the gas-phase reaction Co(MeCp)(cod) → Co(cod) + MeCp (cod: 1,5-cyclooctadiene) was studied in a collision-limit estimate on r²SCAN-D4//PBE0-D3(BJ) (remark: not checked against measurements), where its log10 k∞ (s⁻¹), upper bound, 200 °C equals -21.5, its log10 k∞ (s⁻¹), upper bound, 300 °C equals -14.0 and its log10 k∞ (s⁻¹), upper bound, 400 °C equals -8.8.

Within a collision-limit estimate on CCSD(T)//PBE0-D3(BJ), the gas-phase reaction CuCp(N2) → CuCp + N2 (remark: not checked against measurements) is found to have a log10 k∞ (s⁻¹), upper bound, 200 °C of 4.2, a log10 k∞ (s⁻¹), upper bound, 300 °C of 6.5 and a log10 k∞ (s⁻¹), upper bound, 400 °C of 8.1.

the gas-phase reaction ZrH(NMe2)3 → ZrH(NMe2)2 + NMe2 was studied in a collision-limit estimate on CCSD(T)//PBE0-D3(BJ) (remark: not checked against measurements), where its log10 k∞ (s⁻¹), upper bound, 200 °C equals -23.3, its log10 k∞ (s⁻¹), upper bound, 300 °C equals -15.7 and its log10 k∞ (s⁻¹), upper bound, 400 °C equals -10.5.

Within a collision-limit estimate on ωB97M-V//PBE0-D3(BJ), the gas-phase reaction SiCl2(NMe2)2 → SiCl2(NMe2) + NMe2 (remark: not checked against measurements) is found to have a log10 k∞ (s⁻¹), upper bound, 200 °C of -25.3, a log10 k∞ (s⁻¹), upper bound, 300 °C of -17.3 and a log10 k∞ (s⁻¹), upper bound, 400 °C of -11.7.